When the reactant complex of the gas-phase addition MoO2Br2 + NH3 → MoO(NH2)(OH)Br2 (singlet) is calculated with r2SCAN-D4//ωB97X-D3(BJ) (remark: not checked against measurements), the ΔH_298 with respect to the isolated reactants is -63.8 kJ mol⁻¹.
When the product complex of the gas-phase reaction Hf(CH3)2Cp2 + SiH(OSiH3)3 → Hf(Si(OSiH3)3)(CH3)2Cp + CpH (singlet; second reactant: a molecular model of a hydride; surface modeled: silica) is calculated with PW6B95-D3(BJ)//ωB97X-D3(BJ) (remark: not checked against measurements), the ΔH_298 with respect to the isolated reactants is 181.7 kJ mol⁻¹.
We ran r2SCAN-D4//ωB97X-D3(BJ) on the Al(CH₃)₂Cl···Cl pre-reaction complex for gas-phase abstraction leading to Al(CH₂)(CH₃)Cl + HCl (doublet state) (remark: not checked against measurements) and found that its ΔH_298 with respect to the isolated reactants is -210.6 kJ mol⁻¹.
We ran PW6B95-D3(BJ)//ωB97X-D3(BJ) on the product complex of the gas-phase ligand exchange SiH(N(CH3)2)3 + AlH3 → SiH2(N(CH3)2)2 + AlH2(N(CH3)2) (spin multiplicity 1) (remark: not checked against measurements) and found that its ΔH_298 with respect to the isolated reactants is -126.0 kJ mol⁻¹.
We ran r2SCAN-D4//ωB97X-D3(BJ) on the product complex of the gas-phase protolysis Rh(CH2CHCH2)(CO)2 + HCl → RhCl(CO)2 + CH3CHCH2 (singlet) (remark: not checked against measurements) and found that its ΔH_298 with respect to the isolated reactants is -92.0 kJ mol⁻¹.
We ran PBE0-D3(BJ)//ωB97X-D3(BJ) on the reactant complex of the gas-phase reaction MoO2Br2 + Si(OH)(OSiH3)3 → MoO2(OSi(OSiH3)3)Br + HBr (singlet; second reactant: a molecular model of a lone silanol; surface modeled: silica) (remark: not checked against measurements) and found that its ΔH_298 with respect to the isolated reactants is -44.0 kJ mol⁻¹.
When the pre-reaction complex of the gas-phase protolysis NbCl₅ + N₂H₄ → Nb(NH₂NH)Cl₄ + HCl (spin multiplicity 1) is calculated with ωB97M-V//ωB97X-D3(BJ) (remark: not checked against measurements), the ΔH_298 with respect to the isolated reactants is -118.2 kJ mol⁻¹.
When the exit-channel complex of the gas-phase BCl₃ + AlH(CH₃)₂ → BHCl₂ + Al(CH₃)₂Cl ligand exchange (spin multiplicity 1) is calculated with r2SCAN-D4//ωB97X-D3(BJ) (remark: not checked against measurements), the ΔH_298 with respect to the isolated reactants is -149.5 kJ mol⁻¹.
When the encounter complex for gas-phase conversion of Co(CH₂CHCH₂)(CO)₃ and Al(CH₃)₂Cl into CoCl(CO)₃ and Al(CH₂CHCH₂)(CH₃)₂ by ligand exchange (spin multiplicity 1) is calculated with PBE0-D3(BJ)//ωB97X-D3(BJ) (remark: not checked against measurements), the ΔH_298 with respect to the isolated reactants is -36.8 kJ mol⁻¹.
When an intermediate of the gas-phase ligand exchange InCp + AlCl3 → InCl + AlCpCl2 (singlet, both breaking and forming bonds present) is calculated with r2SCAN-D4//ωB97X-D3(BJ) (remark: not checked against measurements), the ΔH_298 with respect to the isolated reactants is -88.0 kJ mol⁻¹.
When the reactant complex of the gas-phase ligand exchange CuCl + SiH3N(CH3)2 → Cu(N(CH3)2) + SiH3Cl (spin multiplicity 1) is calculated with PW6B95-D3(BJ)//ωB97X-D3(BJ) (remark: not checked against measurements), the ΔH_298 with respect to the isolated reactants is -147.0 kJ mol⁻¹.
We ran ωB97M-V//ωB97X-D3(BJ) on the product complex of the gas-phase ligand exchange Rh(acac)(cod) + BH3 → RhH(cod) + BH2OC(CH3)(CHC(CH3)(O)) (singlet; acac: acetylacetonate, cod: 1,5-cyclooctadiene) (remark: not checked against measurements) and found that its ΔH_298 with respect to the isolated reactants is -111.6 kJ mol⁻¹.
We ran PW6B95-D3(BJ)//ωB97X-D3(BJ) on an intermediate of the gas-phase insertion ScCl3 + SiF2 → Sc(SiClF2)Cl2 (singlet, with both the old and the new bonds) (remark: not checked against measurements) and found that its ΔH_298 with respect to the isolated reactants is -103.7 kJ mol⁻¹.
When the pre-reaction complex of the gas-phase protolysis CuI + HCOOH → Cu(HCOO) + HI (spin multiplicity 1) is calculated with ωB97M-V//ωB97X-D3(BJ) (remark: not checked against measurements), the ΔH_298 with respect to the isolated reactants is -108.7 kJ mol⁻¹.
When the reactant complex of the gas-phase reaction Al(CH3CH(CH3)O)(CH3)2 + Si(OH)3(Si(OH)3) → Al(Si(OH)3)(CH3)2 + Si(OH)3(OCH(CH3)2) (singlet; second reactant: a molecular model of an oxygen vacancy, which is an Si-Si bond; surface modeled: silica) is calculated with ωB97M-V//ωB97X-D3(BJ) (remark: not checked against measurements), the ΔH_298 with respect to the isolated reactants is -118.9 kJ mol⁻¹.
We ran r2SCAN-D4//ωB97X-D3(BJ) (ωB97X-V for some structures) on the encounter complex for gas-phase conversion of MoF₅ and Al(CH₃)₂Cl into MoClF₄ and Al(CH₃)₂F by ligand exchange (doublet state) (remark: not checked against measurements) and found that its ΔH_298 with respect to the isolated reactants is -117.6 kJ mol⁻¹.
We ran PBE0-D3(BJ)//ωB97X-D3(BJ) on the exit-channel complex of the gas-phase TiF₄ + AlCl₃ → TiClF₃ + AlCl₂F ligand exchange (spin multiplicity 1) (remark: not checked against measurements) and found that its ΔH_298 with respect to the isolated reactants is -99.9 kJ mol⁻¹.
When the reactant complex of the gas-phase oxidative addition Rh(C2H4)Cp + H2O → RhH(C2H4)Cp(OH) (spin multiplicity 1) is calculated with PBE0-D3(BJ)//ωB97X-D3(BJ) (remark: not checked against measurements), the ΔH_298 with respect to the isolated reactants is -56.2 kJ mol⁻¹.
We ran PBE0-D3(BJ)//ωB97X-D3(BJ) on the encounter complex for gas-phase conversion of SiH(CH₃)₃ and AlCl₃ into SiHCl(CH₃)₂ and Al(CH₃)Cl₂ by ligand exchange (spin multiplicity 1) (remark: not checked against measurements) and found that its ΔH_298 with respect to the isolated reactants is -65.0 kJ mol⁻¹.
We ran r2SCAN-D4//ωB97X-D3(BJ) on the product complex of the gas-phase ligand exchange Rh(hfac)(CO)2 + AlH3 → RhH(CO)2 + AlH2(hfac) (singlet; hfac: hexafluoroacetylacetonate) (remark: not checked against measurements) and found that its ΔH_298 with respect to the isolated reactants is -266.0 kJ mol⁻¹.
When the pre-reaction complex of the gas-phase protolysis GaF₃ + HI → GaF₂I + HF (spin multiplicity 1) is calculated with r2SCAN-D4//ωB97X-D3(BJ) (remark: not checked against measurements), the ΔH_298 with respect to the isolated reactants is -50.7 kJ mol⁻¹.
When the reactant complex of the gas-phase protolysis SiH2Cl2 + (CH3)2NNH2 → SiHCl2NHN(CH3)2 + H2 (singlet) is calculated with PBE0-D3(BJ)//ωB97X-D3(BJ) (remark: not checked against measurements), the ΔH_298 with respect to the isolated reactants is -35.1 kJ mol⁻¹.
When the product complex of the gas-phase reaction Ru(cyclo[CHCHCHCHN])(EtCp) + SiH(NH2)3 → RuH(EtCp) + Si(NH2)3(cyclo[NCHCHCHCH]) (singlet; second reactant: a molecular model of a hydride on nitride; surface modeled: silicon nitride) is calculated with ωB97M-V//ωB97X-D3(BJ) (remark: not checked against measurements), the ΔH_298 with respect to the isolated reactants is 22.4 kJ mol⁻¹.
We ran PBE0-D3(BJ)//ωB97X-D3(BJ) on the product complex of the gas-phase abstraction Ni(tmeda)Cl2 + H → Ni(tmeda)Cl + HCl (doublet; tmeda: tetramethylethylenediamine) (remark: not checked against measurements) and found that its ΔH_298 with respect to the isolated reactants is -119.6 kJ mol⁻¹.
We ran PBE0-D3(BJ)//ωB97X-D3(BJ) on the gas-phase adduct of NiCl₂ with SiH₄ preceding oxidative addition to form NiH(SiH₃)Cl₂ (triplet spin state) (remark: not checked against measurements) and found that its ΔH_298 with respect to the isolated reactants is -30.1 kJ mol⁻¹.
We ran PBE0-D3(BJ)//ωB97X-D3(BJ) on the reactant complex of the gas-phase oxidative addition Ru(chd)(CO)2 + HI → RuH(chd)I(CO)2 (singlet; chd: 1,3-cyclohexadiene) (remark: not checked against measurements) and found that its ΔH_298 with respect to the isolated reactants is -67.2 kJ mol⁻¹.
We ran PBE0-D3(BJ)//ωB97X-D3(BJ) on the reactant complex of the gas-phase abstraction Ir(MeCp)(cod) + CH3 → Ir(cyclo[CH2CH2CHCHCH2CHCHCH])(MeCp) + CH4 (doublet; cod: 1,5-cyclooctadiene) (remark: not checked against measurements) and found that its ΔH_298 with respect to the isolated reactants is -7.6 kJ mol⁻¹.
We ran PW6B95-D3(BJ)//ωB97X-D3(BJ) on the product complex of the gas-phase protolysis Ir(acac)(cod) + HCl → Ir(cod)Cl + Hacac (singlet; Hacac: acetylacetone (enol), acac: acetylacetonate, cod: 1,5-cyclooctadiene) (remark: not checked against measurements) and found that its ΔH_298 with respect to the isolated reactants is -44.1 kJ mol⁻¹.
When the reactant complex of the gas-phase protolysis WOCl4 + CH3OH → WO(CH3O)Cl3 + HCl (singlet) is calculated with PBE0-D3(BJ)//ωB97X-D3(BJ) (remark: not checked against measurements), the ΔH_298 with respect to the isolated reactants is -67.2 kJ mol⁻¹.
We ran PW6B95-D3(BJ)//ωB97X-D3(BJ) on the reactant complex of the gas-phase ligand exchange Ir(acac)(CO)2 + BH3 → IrH(CO)2 + BH2OC(CH3)(CHC(CH3)(O)) (singlet; acac: acetylacetonate) (remark: not checked against measurements) and found that its ΔH_298 with respect to the isolated reactants is -56.5 kJ mol⁻¹.
When the encounter complex for gas-phase conversion of RhCl(CO)₂ and Al(CH₃)₃ into Rh(CH₃)(CO)₂ and Al(CH₃)₂Cl by ligand exchange (spin multiplicity 1) is calculated with PBE0-D3(BJ)//ωB97X-D3(BJ) (remark: not checked against measurements), the ΔH_298 with respect to the isolated reactants is -132.1 kJ mol⁻¹.
We ran r2SCAN-D4//ωB97X-D3(BJ) on the pre-reaction complex of the gas-phase reaction C₆H₅NH₂ + SiCl(OSiH₃)₃ → HCl + Si(OSiH₃)₃(NHC₆H₅) (singlet; second reactant: a molecular model of a chloride; surface modeled: silica) (remark: not checked against measurements) and found that its ΔH_298 with respect to the isolated reactants is -25.1 kJ mol⁻¹.